{"formula": "P63/mmc Mg(0001) on P63/mcm Hf5Si3(10-10)", "xc": "r²SCAN+rVV10", "work of interfacial separation [J m-2]": 2.40, "closest atomic contact across the interface [angstrom]": 2.66, "contact potential [eV]": 0.137}
{"formula": "hexagonal NbN(10-12)/CaO(100)", "xc": "r²SCAN+rVV10", "remark": "this method failed a lab check: work of separation", "work of interfacial separation [J m-2]": 1.55}
{"formula": "Sb2Te2Se(0001)/Bi2Se3O10(100)", "xc": "r²SCAN+rVV10", "work of interfacial separation [J m-2]": 0.165, "closest atomic contact across the interface [angstrom]": 3.31, "interfacial dipole shift [eV]": -0.0503}
{"formula": "rhombohedral BaTiO3(11-20)/Bi2MgO6(110)", "xc": "r²SCAN+rVV10", "work of interfacial separation [J m-2]": 1.52, "closest atomic contact across the interface [angstrom]": 2.10, "interfacial dipole shift [eV]": -1.47}